Calculated properties

| Crystal | Symmetry | System | Theory | Remark | Result |
|---|---|---|---|---|---|
| hydroxyl-covered monoclinic HfO2(-111) with OH densities of 2.3 nm⁻² (terminal) and 2.3 nm⁻² (bridging) | - | Al atom (bonded to 3 N, and to O of the surface) of intact adsorbed Al(NMe2)3, coverage 0.76 × 10¹⁴ cm⁻² | HSE06 ΔSCF on r2SCAN+rVV10 geometries | its lab check passed, but had no case like this; its calibration, in a metal, may not carry over | core-level Al 2p3/2 binding energy (from the vacuum level of the adsorbate-free surface, calibrated to one measured line) 78.29 eV |
| OH-bearing amorphous SiO2, rearranged | - | recoil ejection of Si from the surface, kick along the outward normal to the Si atom and not to its ligands, which has 4 Si-O bonds to the surface or its ligands and lies 2.57 Å below the highest atom, 1.45 nm² cell at 0 K | r2SCAN | not checked against measurements; a learned potential made the glass | frozen-atom removal energy (to take neutral Si far away with every atom frozen) 21.07 eV |
| P6_3mc GaN with a substitutional Cl_N concentration of 6.1×10²⁰ cm⁻³ (1.39% of N sites) | - | neutral dopants arranged periodically, fixed undoped r2SCAN cell, without spin-orbit interaction | TASK on r2SCAN geometries | not checked against measurements | number of free electrons per dopant 2 |
| H-covered Ge(111) | - | reaction GeH3SiH3(g) + H* → GeH3* + SiH4(g) (exchange with a surface group; the molecule's Ge atom gives one of its own H atoms to the leaving group, and takes the surface's) at a surface Ge atom, 1.25 nm² cell | RPBE//r2SCAN+rVV10 | not checked against measurements | adsorption energy before reaction (negative if bound) 0.18 eV; reaction energy (from the separated reactants to the separated products) -0.20 eV; reaction energy (from the separated reactants to the adsorbed products, before desorption) -0.10 eV; desorption energy of the gaseous product -0.10 eV |
| quartz-type germania | - | N_O-N_O complex, charge -1, spin 1/2, about C1 symmetry, nucleus: Ge with 1 N at 1.75 Å and 3 O at 1.77 to 1.79 Å, 4.39 Å from the atom with the most spin | DD-PBE0 on HSE06 geometries | this charge is never the stable one; the isotropic part lacks core polarization | isotropic ⁷³Ge hyperfine coupling a -10.2 MHz; axial ⁷³Ge hyperfine coupling b (A∥ = a + 2b) -0.70 MHz |
| amorphous In-Ga oxide (In:Ga = 1:5) | - | O atom (bonded to 4 Ga; 3.28 Å from the defect) at interstitial H (charge -1; as H on metal; nearest metals Ga at 1.9 Å, In at 1.9 Å, Ga at 3.0 Å, Ga at 3.2 Å and Ga at 3.5 Å) | LAK on r2SCAN geometries | such values missed their lab check; a learned potential made the glass; usually not the lowest form at this charge; the sign means little, as η is near 1 | quadrupole coupling C_Q of ¹⁷O 3.13 MHz |
| aluminum nitride | - | Si_Al-O_N complex, charge -1, spin 1/2, about Cs symmetry, nucleus: Al with 1 O at 1.82 Å and 3 N at 1.90 to 1.98 Å, 2.87 Å from the atom with the most spin, mean of 2 alike | DD-PBE0 on HSE06 geometries | the isotropic part lacks core polarization | isotropic ²⁷Al hyperfine coupling a 77.6 MHz; axial ²⁷Al hyperfine coupling b (A∥ = a + 2b) 10.6 MHz |
| amorphous In-Ga-Zn oxide (In:Ga:Zn = 3:2:1) | - | In atom (neighbours O at 2.07, 2.11, 2.20, 2.23 and 2.36 Å; H at 1.79 Å; nearest metal Ga at 2.92 Å; 1.79 Å from the defect) at interstitial H (charge -1; as H on metal; nearest metals In at 1.8 Å, Ga at 2.0 Å, Zn at 2.0 Å, Ga at 2.8 Å and Ga at 3.1 Å) | HSE06 on r2SCAN geometries | such values missed their lab check, which had only other elements; a learned potential made the glass; usually not the lowest form at this charge; the sign means little, as η is near 1 | quadrupole coupling C_Q of ¹¹⁵In -251 MHz; field-gradient asymmetry η 0.98 |
| reaction of H3PO4 with GeH(SiH3)2–OH (model compound for SiGe) that cleaves the Ge–O linkage in aqueous solution | - | microsolvated by 3 extra waters, 1 mol/L etchant, associative route | LC-ωPBE-D3(BJ)/SMD//B3LYP-D4 | this method missed its lab check | Gibbs energy of the reactant complex relative to the separated reactants (25 °C) 15.0 kJ/mol; Gibbs energy of the first transition state relative to the separated reactants (Ge-O forms and H transfer, 25 °C) 39.4 kJ/mol; Gibbs energy of the intermediate relative to the separated reactants (adduct, 25 °C) 8.3 kJ/mol; Gibbs energy of the product complex relative to the separated reactants (25 °C) -2.9 kJ/mol |
| monoclinic zirconium dioxide | - | Ni_Zr center, overall spin moment 1 μB when the defect charge is +1, 2 μB when it is 0 | DD-r2SCAN | the same atoms are lower as another defect | mass-weighted displacement ΔQ between the charge states (+1/0) 2.02 amu^½ Å; largest displacement of an atom between the charge states (+1/0) 0.27 Å |
| wurtzite Al0.67Sc0.33N(0001) capacitor with short-circuited Pt(111) electrodes | - | 8 cation planes thick, ordered alloy with zigzag chains of the rarer cation, fcc Pt strained to fit the film, abrupt single-domain model, polarized from bottom to top, with one added N atom in the layer of cation plane 3 from the bottom, one per 55 Å², neutral cell | LDA on r2SCAN+rVV10 geometries | not checked against measurements | formation energy of the added N (relative to N2 at 0 K, uncorrected) 2.37 eV |
| interstitial-type O defect near the boundary of non-crystalline Al2O3 on non-crystalline InGa3Zn2O8 | - | in a-Al2O3, 5.4 Å from interface 1, nearest neighbours 1 Al + 1 O (q = 0) and 3 Al (q = -2), EF at the top of the a-InGa3Zn2O8 valence band, vs. O2 molecules | r2SCAN | one site in one model; not checked against measurements | formation energy (charge 0) 0.84 eV; formation energy (charge -1) 2.35 eV; formation energy (charge -2) 2.85 eV |
| Hf(NH)F4(ads) → HfF4(ads) + NH(ads) on mixed-terminated (Hf/N) HfN(100) | - | - | harmonic transition-state theory on RPBE//rev-vdW-DF2 | - | log10 of the forward rate constant in s⁻¹ (200 °C) -12.7; log10 of the forward rate constant in s⁻¹ (300 °C) -8.3; log10 of the forward rate constant in s⁻¹ (400 °C) -5.1; log10 of the backward rate constant in s⁻¹ (300 °C, per site at unit coverages) 6.7 |
| ML WSe2 | - | one impact of a neutral 25 eV Ar atom, perpendicular incidence, impact site 0.1 Å from the centre of the largest hollow among the top atoms, path missing one top Se by 1.81 Å and another top Se by 1.94 Å, slab temperature 0 K, at the time of peak projectile force | r2SCAN | not checked against measurements; one trajectory, not a mean | potential energy (relative to the slab at rest and the projectile far away) 12.12 eV |
| amorphous TeO2 | - | reaction Te-O + HF → Te-F + H-O of one molecule with one Te-O bond, at one 1.89 Å bond picked for a low transition state, with the attacked Te bonded to 4 O, and the leaving O to 2 Te at an angle of 107° to the bond | rev-vdW-DF2 on r2SCAN+rVV10 geometries | the same calculation in r2SCAN+rVV10 missed its lab check on reaction energies; a learned potential made the glass | reaction energy (from the free gas and the empty glass, negative if favourable) -0.57 eV |
| rutile stannic oxide | P42/mnm | Ca_Sn center, overall spin moment 2 μB when the defect charge is 0, 1 μB when it is -1 | r2SCAN | the spin is unsure; this method missed its lab check | transition level above valence band (0/-1) 0.06 eV; transition level below conduction band (0/-1) 1.71 eV |
| Si-terminated bare CoSi2(111) surface (outermost trilayer Si-Co-Si) | - | C atom (bonded to 3 H and Si; one of 3 alike) of intact adsorbed SiMe3(NMe2), coverage 0.91 × 10¹⁴ cm⁻² | RPBE ΔSCF on r2SCAN+rVV10 geometries | not checked against measurements; the hole is probably overscreened in this small cell | core-level C 1s binding-energy shift (relative to C bonded to 3 H and Si in gaseous SiMe3(NMe2), after adding the adsorbate-free surface's work function) -0.17 eV |
| zb-AlN:Mg,Mo with Mg on 6.25% and Mo on 2.08% of cation sites | - | zero stress, one Al44Mg3MoN48 special quasirandom structure (SQS) | LDA | not checked against measurements | lattice constant a 4.369 Å |
| CO/Ir(100) | - | - | optB88-vdW//rev-vdW-DF2 | the same calculation in rev-vdW-DF2 missed its lab check on binding energies | harmonic free energy of adsorption at 10 Pa (200 °C) -1.06 eV; harmonic free energy of adsorption at 10 Pa (300 °C) -0.83 eV; harmonic free energy of adsorption at 10 Pa (400 °C) -0.61 eV |
| tetragonal Nb4N3 | I4/mmm | vacancy-mediated migration of Si, replacing niobium, with a niobium-site vacancy as its partner | r2SCAN | - | Bader charge of Si (in the lowest state) 0.48 e; magnetic moment of Si (in the lowest state) 0 μB; relaxation volume (in the lowest state) -3.6 Å³; shortest Si-N distance (in the lowest state) 1.82 Å |
| monoclinic HfO2(001) film with Ti3AlC(001) top and bottom electrodes | - | O atom (bonded to 2 Hf at 1.92 to 2.12 Å and 1 Mg at 1.95 Å; bonded to the added Mg; 3.4 Å into the monoclinic HfO2(001) from the electrode's outer plane) at Mg on Hf's site (2.9 Å into the monoclinic HfO2(001) from the electrode's outer plane) in a stack | r2SCAN ΔSCF | atoms' shifts narrowly missed their lab check; one small model of the interface; the stack's own moments are left out | core-level O 1s binding-energy shift (relative to the same atom without the defect) -0.41 eV |
| near-interface C vacancy at nitrided SiO2 on the polar faces of 4H-SiC | - | 3.8 Å into the 4H-SiC from interface 1, the Si face, (0001), of 4H-SiC against nitrided SiO2, at a site bonded to 4 Si | r2SCAN | one site in one model; a metastable level in HSE06; the same calculation in HSE06 missed its lab check | transition level above valence band of 4H-SiC (0/-1) 2.15 eV; transition level above valence band of 4H-SiC (-1/-2) 2.06 eV |
| ZrCl4/Si(111):OH, with each top-layer Si bonded to a single OH | - | adsorbed as the whole molecule, 0.87 per square nanometre | HSE06-D3//r2SCAN+rVV10 | not checked against measurements; an idealized termination; at best metastable, as a reacted form is lower in r2SCAN+rVV10 | adsorption energy (negative if bound) -1.16 eV |
| clean (0001) face of Al2O3 in the alpha phase | - | surface Al atom (bonded to 3 O, and to I of the adsorbate; 0.2 Å above the adsorbate-free surface's top heavy atom) beside intact adsorbed HI, coverage 0.73 × 10¹⁴ cm⁻² | PBEsol ΔSCF on r2SCAN+rVV10 geometries | its lab check passed, but had no case like this; at best metastable, as a reacted form is lower | core-level Al 2p3/2 binding-energy shift (relative to the substrate's own line) 0.09 eV |
| H-elimination step cyclo[C(CH3)N(CH3)SiHN(CH3)]* → cyclo[C(CH3)N(CH3)SiN(CH3)]* + H* on an Ni(111) slab | - | - | RPBE//rev-vdW-DF2 | not checked against measurements | reaction energy (each species adsorbed separately) -0.29 eV |
| Si2N2O (amorphous, surface groups per nm²: 1.7 NH2, 3.4 OH, 3.4 NH) | - | etch step (*N)(*O)2Si(NH2) + HF(g) → (*N)(*O)2SiF + NH3(g) (HF replacing NH2, with a neighbouring group of the surface as the proton's relay), Si site with initial bond lengths Si-O 1.63, 1.64 Å and Si-N 1.71, 1.72 Å, breaking the 1.71 Å bond, 1.18 nm² cell | transition-state theory on rev-vdW-DF2//r2SCAN+rVV10 | r2SCAN+rVV10 missed its lab check on barriers; its edge-sharing tetrahedra may be unusually reactive; one patch of a glass that a learned potential made; one site of one small amorphous model; the surface is metastable, as it has a lower form | log10 of the rate of crossing the barrier in s⁻¹ (from the gas at 1 Torr, per free site, 250 °C) 2.2; log10 of the rate of crossing the barrier in s⁻¹ (from the gas at 1 Torr, per free site, 600 °C) 1.5; log10 of the rate constant of crossing the barrier in s⁻¹ (from the adsorbed state, 25 °C) -1.2; log10 of the rate constant of crossing the barrier in s⁻¹ (from the adsorbed state, 250 °C) 4.2; log10 of the rate constant of crossing the barrier in s⁻¹ (from the adsorbed state, 600 °C) 7.0 |
| Hf(NMe2)4 adsorbed on GaN(10-10), with one NH2 on each top Ga and one H on each top N | - | adsorbed as the whole molecule, 1.01 per square nanometre | r2SCAN+rVV10 | - | deformation energy of the surface 0.39 eV; deformation energy of the adsorbate 0.46 eV; interaction energy of the deformed adsorbate and surface -2.00 eV; nonlocal dispersion term of the adsorption energy -0.83 eV |
| interfacial As replacing Si in the CSL-matched interface of Ti(0001) with B20 CoSi(001) | - | solute coverage 1 atom per 1.15 nm², 6:15 coincidence cell, 0° rotation, Ti strained 3.4% and -0.5% | RPBE | the same calculation in r2SCAN missed its lab check; an idealized interface, with no sites tried inside the Ti; the partner has distorted; a lower structure may exist; a lower, rearranged form isn't counted; the interface was relaxed in a higher electronic state; the conductor would break within itself first | Rice-Wang change in the work of separation per solute atom (negative if embrittling) (solute on the CoSi fracture surface) -0.68 eV |
| MgO | Fm-3m | Na on Mg's site next to a vacancy of Mg, charge 0, spin 3/2, about Cs symmetry, nucleus: O with 6 Mg at 2.07 to 2.14 Å, 2.8 Å from the atom with the most spin | r2SCAN on HSE06 geometries | - | quadrupole coupling eQVzz/h of ¹⁷O -1.18 MHz; net spin on the atom (in its Voronoi cell) 0.070 electrons |
| SF6 adsorbed on bare hexagonal La2O3(0001) | - | coverage 0.83 per nm², intact | r2SCAN+rVV10 | at best metastable, as a reacted form is lower in r2SCAN+rVV10 | shortest bond from adsorbate F to surface La 2.94 Å; largest change in S-F bond length on adsorption 0.015 Å |
| a-Hf2Si2O5N2 | - | reaction Si-O + NH3 → Si-NH2 + H-O of one molecule with one Si-O bond, lowest identified by screening such bonds | r2SCAN+rVV10 | this method missed its lab check on reaction energies; a learned potential made the glass; the search is unsure in glasses with a metal | reaction energy (from the free gas and the empty glass, negative if favourable) -0.27 eV |
| hexagonal titanium silicocarbide | P63/mmc | Ta hopping between interstitial positions | RPBE on r2SCAN geometries | not checked against measurements | migration barrier (within the (001) plane) 0.63 eV; solution energy at the highest saddle (against bulk Ta) 3.04 eV; energy of the true interstitial above the lowest form, where it takes a host atom's site 0.40 eV; migration barrier as a true interstitial, never resting on a host atom's site 0.82 eV |